First-principles data

crystal	space group	case	functional	result
Mo1 O6 Rb1 Te1	P312	+0.5% strain applied along the [0001] axis	PBEsol+DMFT	long-time d-shell moment in the paramagnet (maximum over sites) 0.368 Bohr magnetons; largest equal-time local magnetic moment of any d shell 1.594 Bohr magnetons; m*/m_band 1.578
Mo2 Ni1 Ru3	P-6m2	under +6.75% shear between [11-20] and [1-100]	PBEsol+DMFT	long-time d-shell moment in the paramagnet (maximum over sites) 0.234 Bohr magnetons; largest equal-time local magnetic moment of any d shell 1.761 Bohr magnetons; m*/m_band 1.330
Cd2 Ti3	R-3m	at the lattice parameters of Ti3Al2	PBEsol+DMFT	long-time d-shell moment in the paramagnet (maximum over sites) 0.500 Bohr magnetons; largest equal-time local magnetic moment of any d shell 1.782 Bohr magnetons; m*/m_band 1.436
Al2 Rh2 Sn1	P-3m1	-	PBEsol+DMFT	long-time d-shell moment in the paramagnet (maximum over sites) 0.042 Bohr magnetons; largest equal-time local magnetic moment of any d shell 1.107 Bohr magnetons; m*/m_band 1.050
titanium aluminum carbide 312 (Ti3AlC2)	P63/mmc	-	PBEsol+DMFT	long-time d-shell moment in the paramagnet (maximum over sites) 0.083 Bohr magnetons; largest equal-time local magnetic moment of any d shell 1.532 Bohr magnetons; m*/m_band 1.089
FeSi-type ruthenium monosilicide	-	-	PBEsol+DMFT	long-time d-shell moment in the paramagnet (maximum over sites) 0.070 Bohr magnetons; largest equal-time local magnetic moment of any d shell 1.424 Bohr magnetons
Co2 Sn1 Zn1	Fm-3m	(110) in-plane biaxial strain of +2.4%	PBEsol+DMFT	long-time d-shell moment in the paramagnet (maximum over sites) 0.305 Bohr magnetons; largest equal-time local magnetic moment of any d shell 1.373 Bohr magnetons; m*/m_band 1.715
Hf1 Mn6 Ti1 V4	I4/mmm	-	PBEsol+DMFT	long-time d-shell moment in the paramagnet (maximum over sites) 0.647 Bohr magnetons; largest equal-time local magnetic moment of any d shell 2.147 Bohr magnetons; m*/m_band 1.617
Ti2Ir	I4/mmm	-	PBEsol+DMFT	long-time d-shell moment in the paramagnet (maximum over sites) 0.072 Bohr magnetons; largest equal-time local magnetic moment of any d shell 1.616 Bohr magnetons; m*/m_band 1.114
Co1 Ni3	P4/mmm	-	PBEsol+DMFT	long-time d-shell moment in the paramagnet (maximum over sites) 1.127 Bohr magnetons; largest equal-time local magnetic moment of any d shell 1.703 Bohr magnetons; m*/m_band 2.470
Ti3GaN2	P63/mmc	-	PBEsol+DMFT	long-time d-shell moment in the paramagnet (maximum over sites) 0.118 Bohr magnetons; largest equal-time local magnetic moment of any d shell 1.529 Bohr magnetons; m*/m_band 1.196
C2 La1 Rh1	Amm2	-	PBEsol+DMFT	long-time d-shell moment in the paramagnet (maximum over sites) 0.023 Bohr magnetons; largest equal-time local magnetic moment of any d shell 1.252 Bohr magnetons; m*/m_band 1.044